Computed values

| Compound | Space group | Theory | Calculated energy band gap [eV] |
|---|---|---|---|
| ZnGa2SnN4 | P-42m, tetragonal | HSE06 | 1.86 |